DFT (LDA) gives Fe2NaAs2 (space group I4/mmm, #139) (remark: doubtful: it includes the strain energy of another functional's geometry) a formation energy of -0.2 eV/atom.